Task: estimate the r2SCAN result for Ni3Ag2As in #166.
Answer: ρ_ab (phonon-limited, 300 K) 24.20 uOhm cm, ρ_ph(300 K) along c 22.23 uOhm cm, λ 0.270 and electron mean free path λ (300 K) 6.014 nm

Task: estimate the PBEsol result for MgSr5 in #123 (lattice fixed to that of Ca5Mg) (remark: doubtful).
Answer: ρ_ab (phonon-limited, 300 K) 62.43 uOhm cm, ρ_ph(300 K) along c 157.6 uOhm cm, λ 0.551 and electron mean free path λ (300 K) 5.145 nm

Q: What does r2SCAN give for Cu2AgSr in #166?
A: The ρ_ab (phonon-limited, 300 K) is 9.350 uOhm cm, the ρ_ph(300 K) along c is 39.81 uOhm cm, the λ is 0.345 and the electron mean free path λ (300 K) is 11.69 nm.

Q: What does r2SCAN give for AlInTi4 in #187 (remark: doubtful)?
A: The ρ_ab (phonon-limited, 300 K) is 162.5 uOhm cm, the ρ_ph(300 K) along c is 95.97 uOhm cm, the λ is 0.834 and the electron mean free path λ (300 K) is 1.491 nm.

Task: estimate the r2SCAN result for AlAgPdPt in #99.
Answer: ρ_ab (phonon-limited, 300 K) 4.459 uOhm cm, ρ_ph(300 K) along c 3.560 uOhm cm, λ 0.176 and electron mean free path λ (300 K) 29.76 nm

Task: estimate the r2SCAN result for Ni2AgSi in #140.
Answer: ρ_ab (phonon-limited, 300 K) 23.66 uOhm cm, ρ_ph(300 K) along c 10.08 uOhm cm, λ 0.280 and electron mean free path λ (300 K) 8.057 nm

Task: estimate the PBEsol result for Ni6Ge2Si in #189 ((0001) plane strained biaxially by +1%).
Answer: ρ_ab (phonon-limited, 300 K) 17.40 uOhm cm, ρ_ph(300 K) along c 12.06 uOhm cm, λ 0.217 and electron mean free path λ (300 K) 11.01 nm

Task: estimate the PBEsol result for Pt2Te in #194.
Answer: ρ_ab (phonon-limited, 300 K) 15.11 uOhm cm, ρ_ph(300 K) along c 11.97 uOhm cm, λ 0.445 and electron mean free path λ (300 K) 8.280 nm